Ni in an interstitial position (Ni<sub>i</sub>) in w-aluminium nitride (minimum-energy geometry along the jump path) was studied in DFT (r2SCAN) (remark: the supercell may bias an open shell's anisotropy; not checked against measurements), where its lowest principal value of the elastic dipole (positive if it expands the crystal) (charge +2, Fermi level at the valence band top) equals 6.4 eV, its middle principal value of the elastic dipole (positive if it expands the crystal) (charge +2, Fermi level at the valence band top) equals 6.4 eV and its highest principal value of the elastic dipole (positive if it expands the crystal) (charge +2, Fermi level at the valence band top) equals 18.5 eV.

Ti on Al's site in Al3Nb (space group I4/mmm) (the 4d Al site, D022 structure) was studied in DFT (PBEsol) (remark: not checked against measurements), where its formation energy relative to that of Ti's most stable site (extreme Al-rich limit, where a native defect costs no energy) equals 3.58 eV, its formation energy relative to that of Ti's most stable site (extreme Nb-rich limit, where a native defect costs no energy) equals 0.41 eV and its formation energy relative to that of Ti's most stable site (chemical potentials midway between their two extremes) equals 1.53 eV.

An O atom (bonded to 3 In and 1 Ga at 1.92 to 2.47 Å) in amorphous mixed oxide of indium, gallium and zinc in the atomic proportions 1:3:2 (non-defective cell, melt-quench realization 1) was studied in r2SCAN with semicore states (remark: such values missed their lab check; a learned potential made the glass), where its quadrupole coupling C_Q of ¹⁷O equals 2.43 MHz.

Within ωB97M-V/SMD//B3LYP-D4 with no outer waters, the aqueous equilibrium [Co(H2O)6]³⁺ + C3H4N2 ⇌ [Co(C3H4N2)(H2O)5]³⁺ + H2O (ligand, in any protonation state: pyrazole) (remark: this method missed its lab check; the method's mean absolute error on like measurements is 8.1 log units) is found to have a log10 of the binding constant at 25 °C of 7.2 and a standard Gibbs energy of reaction at 25 °C of -41.2 kJ/mol.

The O atom (of those within 4 Å) whose 1s level changes most at an O vacancy (charge +2) in non-crystalline In-Ga oxide of metal composition In:Ga = 1:5 was studied in r2SCAN ΔSCF (remark: not checked against measurements; a learned potential made the glass; without the cell's charged background, about 0.2 eV higher per unit of positive charge; some sites aren't minima in HSE06; some sites include a lasting rearrangement of the glass), where its core-level O 1s binding-energy shift (relative to its element's mean in the defect-free film, mean over 8 sites) equals 0.29 eV, its core-level O 1s binding-energy shift (relative to its element's mean in the defect-free film, lowest of 8 sites) equals -0.88 eV and its core-level O 1s binding-energy shift (relative to its element's mean in the defect-free film, highest of 8 sites) equals 0.97 eV.

Within scalar-relativistic PBE0, an isolated pair of neutral Mg and I atoms (lowest electronic state found, relative to the separate atoms) (remark: not checked against measurements) is found to have an interaction energy (1.1 Å apart) of 74.94 eV, an interaction energy (1.2 Å apart) of 51.68 eV, an interaction energy (1.3 Å apart) of 36.21 eV, an interaction energy (1.4 Å apart) of 25.36 eV, an interaction energy (1.5 Å apart) of 17.46 eV and an interaction energy (1.6 Å apart) of 11.62 eV.

Within ωB97M-V//ωB97X-D3(BJ), the reaction AlH<sub>2</sub>(OH)(g) → AlH(OH)(g) + H(g) (remark: not checked against measurements) is found to have a bond dissociation energy at 0 K of 3.64 eV.

Within DD-r2SCAN, a silicon–oxygen divacancy (Vac<sub>Si</sub>–Vac<sub>O</sub>) in α-quartz silicon(IV) oxide (M<sub>tot</sub> = 1 μ_B at q = +1, M<sub>tot</sub> = 0 μ_B at q = 0) (remark: one charge is never the lowest (negative U); such values missed their lab check) is found to have a vertical emission energy if radiative (electron capture at charge +1) of 5.46 eV, a vertical photoionization energy (electron release from charge 0) of 9.81 eV, a vertical emission energy if radiative (hole capture at charge 0) of 0.77 eV and a vertical photoionization energy (hole release from charge +1) of 5.12 eV.